Calculated properties

1. substitutional nitrogen on the carbon site in the vicinity of the polar-face 4H-SiC/SiO2 interface, 3.9 Å inside 4H-SiC from interface 1, SiO2/4H-SiC on the (0001) Si face: HISS (remark: one site in one model; shallow levels aren't counted) stable charge with the Fermi level at the VBM of 4H-SiC 1 e, stable charge with the Fermi level at the CBM of 4H-SiC -1 e